First-principles data

At the DFT (r2SCAN) level, a Ta-for-vanadium substitution in Mo1 N2 V1 (P-6m2) (site fraction 1/9) shows a unit-cell parameter a of 2.820 Å, a c lattice constant of 5.484 Å, a ⟨d⟩ from the doped site to its 6 NNs of 2.132 Å and a volumetric strain based on volume per atom of 1.446 %. At the vdW-DF2 level, the (10-10) surface of La6 Ru1 Sn2 (P-62m) (slab thickness = 21.8 Å) (remark: doubtful: it includes the strain energy of another functional's geometry) shows a specific surface energy of 0.63 J/m². According to DFT (LDA), a neutral missing Mg atom in Al2 Mg1 Se4 (I-4) (35-atom cell, chemical potentials of the pure elements) (remark: doubtful: it includes the strain energy of another functional's geometry) has a defect formation energy of 4.72 eV. At the vdW-DF2 level, a neutral missing Cu atom (site 4 of 11) in Cu11 Sb3 (Pm) (28-site supercell, μ_Cu at the Cu-rich limit) (remark: doubtful: it includes the strain energy of another functional's geometry) shows a defect formation energy of -0.67 eV. At the DFT-PBEsol level, a Pd-for-Cu substitution in Ag1 Al2 Cu2 Pt3 (Pmmm) (site fraction 1/8) shows a DOS within ~0.4 eV of E_F of 0.236 states/eV per atom. According to r2SCAN+SOC, a neutral missing Au atom (site 2 of 4) in Au7 Cu1 Sn8 (P-3m1) (48-atom cell, chemical potentials of the pure elements) (remark: doubtful: it includes the strain energy of another functional's geometry) has a defect formation energy of 0.89 eV. At the DFT-PBEsol level, neutral interstitial Sn in Cd1 Se2 Sn1 (P-1) (24-atom cell, chemical potentials of the pure elements) shows a defect formation energy of 2.34 eV. According to OFR2, Co substituting for Ru in RuO2 (P42/mnm) (12.5% Co) has a DOS within ~0.4 eV of E_F of 0.625 states/eV per atom. At the HISS level, the (10-10) surface of Al1 Te2 Y6 (P-62m) (slab thickness = 14.2 Å) shows a calculated VBM–CBM gap of 0.00 eV. At the DFT (LDA) level, the (100) surface of Ca1 Ni3 Sb2 (C2/m) (slab thickness = 21.3 Å) shows a vacuum work function of 4.12 eV. According to N12, a neutral K interstitial in K2AuSb (Cmcm) (32-atom cell) (remark: doubtful) has a net μ_spin per cell of 0.000 μ_B and a largest single-site spin moment (m_max) of 0.000 μ_B. According to LAK, Ac1 B1 Li2 S4 (I-42m) has a calculated largest energy gap near the Fermi level of 2.613 eV and a calculated energy gap between occupied and unoccupied states of 2.613 eV.